DFT-r2SCAN gives NaCa2RuO6 in #14 a formation energy of -2.0 eV/atom.
DFT-r2SCAN gives La3Si4 in #63 a formation energy of -0.7 eV/atom.
DFT-r2SCAN gives Ca5In4Ge in P4/mmm a formation energy of -0.6 eV/atom.
DFT-r2SCAN predicts that Nd2Co2Al in #71 has a formation energy of -0.2 eV/atom.
DFT-r2SCAN gives Ba7SrCu7CoO24 in #160 a formation energy of -1.5 eV/atom.
DFT-r2SCAN gives Cu3AsO4 in #215 a formation energy of -0.7 eV/atom.
r²SCAN+rVV10 predicts that C16H12CdN10O6 in P-1 has a formation energy of 0.0 eV/atom.
DFT-r2SCAN predicts that Mn2Pt5Ga in #55 has a formation energy of -0.7 eV/atom.
DFT-r2SCAN predicts that La2InAl3 in #69 has a formation energy of -0.6 eV/atom.
DFT-r2SCAN predicts that La3Co7Pt2 in #166 has a formation energy of -0.2 eV/atom.
DFT-r2SCAN gives Pd2MnSn in P4/mmm a formation energy of -0.5 eV/atom.
r²SCAN+U predicts that LiMoF6 in #12 has a formation energy of -2.8 eV/atom.
r²SCAN+rVV10 gives Ag3Bi2SnTe6 in #12 a formation energy of -0.2 eV/atom.
DFT-r2SCAN predicts that FrCr5S8 in C2/m has a formation energy of -1.1 eV/atom.
r²SCAN+U gives K2FePuO6 in #225 a formation energy of -2.1 eV/atom.
r²SCAN+U gives Rb2HgNpBr6 in R3 a formation energy of -1.6 eV/atom.
DFT-r2SCAN predicts that CuInO3 in R3m has a formation energy of -1.2 eV/atom.
r²SCAN+U gives Tl2AcPu3O12 in #12 a formation energy of -2.4 eV/atom.
DFT-r2SCAN predicts that CaSc2In3 in #123 has a formation energy of -0.5 eV/atom.
DFT-r2SCAN gives Gd3Co4Sn13 in #223 a formation energy of -0.2 eV/atom.
r²SCAN+U predicts that lead manganese tungstate in #62 has a formation energy of -1.9 eV/atom.
DFT-r2SCAN gives Mg4PdPt5 in Pmmm a formation energy of -0.7 eV/atom.
r²SCAN+U predicts that Rb3Y2PuO6 in #12 has a formation energy of -2.9 eV/atom.
DFT-r2SCAN predicts that MgFe4Pt5 in #123 has a formation energy of -0.4 eV/atom.